Simulation summary

trimethylsilyl-passivated SiO<sub>2</sub> (101) surface (α-cristobalite model) with 2.4 ≡Si-O-SiMe3 and 2.4 OH per nm², etch step (*O)Si(CH3)3 + HF(g) + NH3(g) → (*O)SiF(CH3)2 + CH4(g) + NH3(g) (HF replacing CH3, with NH3 as the proton's relay), lateral cell area of 1.63 nm² by rev-vdW-DF2//r2SCAN+rVV10 (remark: not checked against measurements) => E<sub>ads</sub> of both molecules together before reaction (negative if bound) -1.48 eV, ΔE<sub>r</sub> from isolated reactants to desorbed products -1.77 eV, energy of reaction at the most favorable site found, from isolated reactants to desorbed products -1.96 eV, energy of reaction from the isolated reactants to the adsorbed products, without desorption -2.39 eV
beta-Si<sub>3</sub>N<sub>4</sub>, Ag interstitial, total magnetic moment 1 μB for q = -2 and 0 μB for q = -3 by HISS (remark: one charge is never the lowest (negative U); this method missed its lab check) => transition level ε(−2/−3) measured from the VBM 5.89 eV, transition level ε(−2/−3) measured down from the CBM 0.73 eV
InGaZnO4 (space group P2/m), W on Ga's site, with its cations ordered, in its lowest form at each charge by DD-r2SCAN (remark: not checked against measurements) => lowest eigenvalue of the elastic dipole tensor in charge state +3, with the Fermi level at the VBM (positive for lattice expansion) 8.6 eV, median eigenvalue of P<sub>ij</sub> for q = +3 and E<sub>F</sub> = E<sub>v</sub> (positive = lattice expansion) 14.0 eV, largest elastic dipole eigenvalue at charge +3, Fermi energy at the valence-band maximum (positive if the lattice expands) 26.3 eV
wurtzite AlN with Ca on 8.33% of the cation sites and Ta on 4.17% of the cation sites, stress-free, one quasi-random Al42Ca4Ta2N48 cell, single domain by r2SCAN+rVV10 (remark: not checked against measurements) => e<sub>33</sub> 1.69 C/m2, e<sub>31</sub> -0.59 C/m2, e<sub>15</sub> -0.33 C/m2, e<sub>31</sub>,f -1.24 C/m2
reaction Co(PF3)* → Co* + PF3* on Co/Si-terminated CoSi(100) precovered with 15.4 Si per nm², simulation cell of 1.17 nm² in the surface plane by optB88-vdW//rev-vdW-DF2 (remark: this method puts whole depositions too far uphill; the surface itself rearranges; the layer rearranges into a higher form than its reference, and a lower one may exist) => reaction energy with each species adsorbed separately 0.61 eV
bare W(110), HfI4 adsorbed on a full inhibitor layer of acetic acid (bound by AcOH → C2H3O2* + ½ H2; 7.4 per nm²), less one molecule per cell,, 1.48 nm² cell, gas at 10 Pa by transition-state theory on r2SCAN+rVV10 (remark: not checked against measurements; with estimated vibrations) => log10 of the equilibrium fractional coverage by the intact molecule at 250 °C, ignoring reactions -9.7
Co(CH2CHCH)(CO)3 adsorbed on Al/Co-terminated CoAl(110) by rev-vdW-DF2 (remark: the program warned about an electronic state; some starts fell apart, so it may be short-lived) => shortest Co–Al bond length between adsorbate and surface 2.35 Å, shortest cobalt-cobalt bond from adsorbate to surface 2.52 Å, shortest C–Al bond length between adsorbate and surface 2.04 Å, shortest C–Co bond length between adsorbate and surface 1.86 Å, r<sub>max</sub>(Co–C), adsorbate-internal bonds 2.26 Å, intramolecular C–C bond length of the adsorbed species 1.45 Å
Zn and Si co-doped wurtzite GaN (8.33% and 8.33% of cation sites, respectively), fully relaxed, one Ga<sub>40</sub>Zn<sub>4</sub>Si<sub>4</sub>N<sub>48</sub> SQS, uniform switching through the layered hexagonal (P6_3/mmc) structure by GGA-PBEsol (remark: the same calculation in r2SCAN+rVV10 missed its lab check; real films switch at far lower fields) => forward-switching intrinsic E<sub>c</sub>, from the steepest gradient of the energy–polarization path 39.2 MV/cm, intrinsic coercive field from the maximum slope of the switching path, backward 40.2 MV/cm